Computed values

When α-quartz SiO2(0001) with 9.7 geminal silanols per nm², after replacing 6.3 OH per nm² by F (1.44 nm² cell) is calculated with r2SCAN+rVV10, the change in the vacuum level from the unmodified surface, with potentials aligned deep in the slab is 0.49 eV.
We ran r2SCAN+rVV10 on HCl-covered Si(110):H (one H atop each top-layer Si atom, 1.6 adsorbed HCl per nm²) (surface area of 1.25 nm² per cell) (remark: a rebuilt layer, which a real surface needn't reach; this method missed its lab check on level shifts) and found that its change in the vacuum level from the unmodified surface, with potentials aligned deep in the slab is 0.33 eV.
When initially bare (111)-oriented bixbyite In₂O₃ after a surface uptake of 20.3 × 10¹⁴ H atoms/cm² (surface area of 1.78 nm² per cell) is calculated with r2SCAN+rVV10 (remark: a rebuilt layer, which a real surface needn't reach; electrons probably enter the slab's conduction band, so it's sensitive to the cell and method), the change in the vacuum level from the unmodified surface, with potentials aligned deep in the slab is -0.99 eV.
We ran HSE06//r2SCAN+rVV10 on a rearranged form of fluorinated monoclinic ZrO2(-111), with F, after replacing 0.8 O per nm² by 2 F each (1.33 nm² cell) (remark: a rebuilt layer, which a real surface needn't reach) and found that its change in the vacuum level from the unmodified surface, with potentials aligned deep in the slab is 0.09 eV.
When m-HfO₂(001) with 7.6 bridging OH nm⁻², after Cl substitution of 5.7 OH nm⁻² (surface area of 1.05 nm² per cell) is calculated with rev-vdW-DF2//r2SCAN+rVV10, the change in the vacuum level from the unmodified surface, with potentials aligned deep in the slab is 1.35 eV.
When β-Si₃N₄(0001) terminated by 6.0 OH and 6.0 NH per nm², after substitution of 6.0 OH per nm² by F (surface area of 1.50 nm² per cell) is calculated with HSE06//r2SCAN+rVV10 (remark: the starting surface has a lower form), the change in the vacuum level from the unmodified surface, with potentials aligned deep in the slab is -0.31 eV.
We ran r2SCAN+rVV10 on GaN(0001) with every outermost Ga singly capped (OH:H₂O = 3:1), after adsorptive uptake of 7.6 HCl nm⁻² (surface area of 1.05 nm² per cell) (remark: a rebuilt layer, which a real surface needn't reach; the polar slab has an unscreened field; the starting surface has a lower form) and found that its change in the vacuum level from the unmodified surface, with potentials aligned deep in the slab is 1.38 eV.
When a rearranged OH-bearing amorphous Al₂O₃ surface at an adsorbed HF coverage of 0.9 nm⁻² (surface area of 1.11 nm² per cell) is calculated with rev-vdW-DF2//r2SCAN+rVV10 (remark: a rebuilt layer, which a real surface needn't reach; one patch of a glass that a learned potential made), the change in the vacuum level from the unmodified surface, with potentials aligned deep in the slab is 0.06 eV.
When initially bare AlN(10-10), after replacing 1.1 N per nm² by 3 Br each (0.93 nm² cell) is calculated with r2SCAN+rVV10, the change in the vacuum level from the unmodified surface, with potentials aligned deep in the slab is 0.99 eV.
We ran RPBE//r2SCAN+rVV10 on HBr-adsorbed anatase TiO₂(101) (5.2 HBr/nm², initially bare) (surface area of 1.16 nm² per cell) and found that its change in the vacuum level from the unmodified surface, with potentials aligned deep in the slab is 0.81 eV.
We ran rev-vdW-DF2//r2SCAN+rVV10 on rearranged OH-terminated amorphous InGaZnO₄ with 3.4 OH/nm² replaced by Cl (surface area of 1.16 nm² per cell) (remark: a rebuilt layer, which a real surface needn't reach; one patch of a glass that a learned potential made) and found that its change in the vacuum level from the unmodified surface, with potentials aligned deep in the slab is 0.73 eV.
When H-adsorbed wurtzite ZnO(10-10) (4.5 atoms/nm², initially bare) (surface area of 1.34 nm² per cell) is calculated with RPBE//r2SCAN+rVV10, the change in the vacuum level from the unmodified surface, with potentials aligned deep in the slab is -0.69 eV.